Zr4Co5RhNi6 [Fmmm, no. 69] by PET-OMat-S (machine-learned potential) → shear modulus (Hill average) 83.16 GPa, Young's modulus (Hill average) 213.6 GPa, highest zone-centre vibration of the computed cell 248.3 cm⁻¹, energy of mixing from Zr2Rh3Ni3 and Zr2Co3Ni3 in the Pmmm structure 2.889 meV/atom, Poisson's ratio (Hill average) 0.284, longitudinal speed of sound in a polycrystal 5.623 km/s
Ca9TeSe2C9 [P-62m, no. 189] by MACE-MPA-0 (machine-learned potential) → shear modulus (Hill average) 31.38 GPa, Young's modulus (Hill average) 81.01 GPa, highest zone-centre vibration of the computed cell 1574 cm⁻¹, energy of mixing from Ca3SeC3 and Ca3TeC3 in the P-6m2 structure 0.776 meV/atom, Poisson's ratio (Hill average) 0.291, longitudinal speed of sound in a polycrystal 5.899 km/s
MgOsO4 [P2/c, no. 13] by MACE-MPA-0 (machine-learned potential) → shear modulus (Hill average) 53.25 GPa, Young's modulus (Hill average) 138.2 GPa, highest zone-centre vibration of the computed cell 753.0 cm⁻¹, Poisson's ratio (Hill average) 0.298, longitudinal speed of sound in a polycrystal 5.172 km/s, transverse speed of sound in a polycrystal 2.776 km/s
Cu8Li3Zn3 [C2/m, no. 12] by PET-MAD-S 1.6 (machine-learned potential) → shear modulus (Hill average) 46.43 GPa, Young's modulus (Hill average) 119.9 GPa, highest zone-centre vibration of the computed cell 460.3 cm⁻¹, energy of mixing from Cu4Zn3 and Cu4Li3 in the Immm structure -52.80 meV/atom, Poisson's ratio (Hill average) 0.291, longitudinal speed of sound in a polycrystal 4.696 km/s
NaAg3ZrSe4 [P-43m, no. 215] by MACE-MPA-0 (machine-learned potential) → shear modulus (Hill average) 9.25 GPa, Young's modulus (Hill average) 25.17 GPa, elastic constant C11 48.15 GPa, elastic constant C12 20.78 GPa, elastic constant C44 7.09 GPa, Poisson's ratio (Hill average) 0.360
V5Au [P2/m] by PET-OMAD-S (machine-learned potential) → shear modulus (Hill average) 73.34 GPa, Young's modulus (Hill average) 194.8 GPa, Poisson's ratio (Hill average) 0.328, longitudinal speed of sound in a polycrystal 5.567 km/s, transverse speed of sound in a polycrystal 2.817 km/s, elastic Debye temperature 394.6 K
CoPd2Se4 [C2/m, no. 12] by PET-OMat-S (machine-learned potential) → shear modulus (Hill average) 26.72 GPa, Young's modulus (Hill average) 73.00 GPa, highest zone-centre vibration of the computed cell 207.9 cm⁻¹, energy of mixing from Pd3Se4 and Co3Se4 in the C2/m structure 16.29 meV/atom, Poisson's ratio (Hill average) 0.366, longitudinal speed of sound in a polycrystal 4.075 km/s
Mg2MnBr6 [P-31m, no. 162] by r2SCAN+rVV10 → shear modulus (Hill average) 12.18 GPa, Young's modulus (Hill average) 30.78 GPa, elastic constant C11 63.17 GPa, elastic constant C12 18.48 GPa, elastic constant C13 7.85 GPa, elastic constant C33 24.55 GPa
Ta2NiSi2 [C2/m, no. 12] by MACE-MPA-0 (machine-learned potential) → shear modulus (Hill average) 137.4 GPa, Young's modulus (Hill average) 344.5 GPa, Poisson's ratio (Hill average) 0.254, longitudinal speed of sound in a polycrystal 6.060 km/s, transverse speed of sound in a polycrystal 3.480 km/s, elastic Debye temperature 477.9 K
V2CrMo3Mn6 [I4mm] by SevenNet-l3i5 (machine-learned potential) → shear modulus (Hill average) 78.38 GPa, Young's modulus (Hill average) 212.7 GPa, highest zone-centre vibration of the computed cell 290.1 cm⁻¹, energy of mixing from VCr2Mn3 and VMo2Mn3 in the P4/mmm structure -21.22 meV/atom, Poisson's ratio (Hill average) 0.357, longitudinal speed of sound in a polycrystal 6.378 km/s
Cd5HgTe6 [C2] by MACE-MPA-0 (machine-learned potential) → shear modulus (Hill average) 12.22 GPa, Young's modulus (Hill average) 32.70 GPa, Poisson's ratio (Hill average) 0.338, longitudinal speed of sound in a polycrystal 2.948 km/s, transverse speed of sound in a polycrystal 1.459 km/s, elastic Debye temperature 146.6 K
Cs2ZnSbH [P2_1/m, no. 11] by PBEsol → shear modulus (Hill average) 7.12 GPa, Young's modulus (Hill average) 18.48 GPa, highest zone-centre vibration of the computed cell 1310 cm⁻¹, Poisson's ratio (Hill average) 0.298, longitudinal speed of sound in a polycrystal 2.374 km/s, transverse speed of sound in a polycrystal 1.273 km/s
HfPdIn [P-62m] by PET-OMAD-S (machine-learned potential) → shear modulus (Hill average) 46.19 GPa, Young's modulus (Hill average) 124.1 GPa, elastic constant C11 207.7 GPa, elastic constant C12 101.2 GPa, elastic constant C13 120.5 GPa, elastic constant C33 128.7 GPa
Ga3Al2BAs6 [Cm] by PET-OMAD-S (machine-learned potential) → shear modulus (Hill average) 40.29 GPa, Young's modulus (Hill average) 101.8 GPa, Poisson's ratio (Hill average) 0.263, Vickers hardness (empirical estimate) 6.083 GPa, longitudinal speed of sound in a polycrystal 5.142 km/s, transverse speed of sound in a polycrystal 2.917 km/s
Al2InGaN4 [I-4, no. 82] by r2SCAN → shear modulus (Hill average) 103.0 GPa, Young's modulus (Hill average) 261.1 GPa, energy of mixing from In3GaN4 and Al3GaN4 in the I-42m structure 22.29 meV/atom, Poisson's ratio (Hill average) 0.268, Vickers hardness (empirical estimate) 15.55 GPa, longitudinal speed of sound in a polycrystal 7.917 km/s
BaCaPtAl [R3m] by PET-MAD-S 1.6 (machine-learned potential) → shear modulus (Hill average) 15.22 GPa, Young's modulus (Hill average) 39.60 GPa, elastic constant C11 64.96 GPa, elastic constant C12 30.07 GPa, elastic constant C13 17.71 GPa, elastic constant C33 45.88 GPa